Calculated properties

| Formula | Symmetry | Method | Remark | Highest Γ-point phonon frequency [cm-1] |
|---|---|---|---|---|
| Ta3W2Cu | P4/mmm | SevenNet-l3i5 (machine-learned potential) | without LO-TO splitting | 169 |